First-principles data

## nitrogen dangling bond with two Si neighbours and one Ga neighbour plus an added H atom, near the interface of Si<sub>3</sub>N<sub>4</sub> grown on the polar faces of Al<sub>0.25</sub>Ga<sub>0.75</sub>N, 1.4 Å inside a-Si<sub>3</sub>N<sub>4</sub>, from interface 1, the metal face (0001) of Al<sub>0.25</sub>Ga<sub>0.75</sub>N against Si<sub>3</sub>N<sub>4</sub>
TASK results
remark: one site in one model; shallow levels aren't counted; a lower structure may be missing; the defect moves or rebonds away from this site; the carrier is trapped on other atoms nearby
thermodynamically stable charge state for E<sub>F</sub> at the Al<sub>0.25</sub>Ga<sub>0.75</sub>N valence band maximum: 1 e
stable charge state for the Fermi level at the Al<sub>0.25</sub>Ga<sub>0.75</sub>N conduction band minimum: 0.00 e

## an N vacancy near the interface of Al2O3 on Al0.25Ga0.75N(0001), 6.1 Å into the Al0.25Ga0.75N from interface 2, the N face, (000-1), of Al0.25Ga0.75N against Al2O3, at a site bonded to 4 Ga
TASK results
remark: one site in one model; shallow levels aren't counted
thermodynamically stable charge state for E<sub>F</sub> at the Al<sub>0.25</sub>Ga<sub>0.75</sub>N valence band maximum: 3 e
stable charge state for the Fermi level at the Al<sub>0.25</sub>Ga<sub>0.75</sub>N conduction band minimum: -1 e

## O vacancy near the interface of SiO<sub>2</sub> on the polar faces of Al<sub>0.25</sub>Ga<sub>0.75</sub>N, 2.7 Å from the N-face Al<sub>0.25</sub>Ga<sub>0.75</sub>N (000-1) interface (interface 2) into the amorphous SiO<sub>2</sub>, bonded to 2 Si
HISS results
remark: one site in one model; shallow levels aren't counted; includes a wider rearrangement of the stack
thermodynamically stable charge state for E<sub>F</sub> at the Al<sub>0.25</sub>Ga<sub>0.75</sub>N valence band maximum: 2 e
stable charge state for the Fermi level at the Al<sub>0.25</sub>Ga<sub>0.75</sub>N conduction band minimum: 0.00 e